tetragonal CaRbCsCl4 (I4mm, No. 107) | AM05 | harmonic mean of the directional hole effective masses 2.965 m_0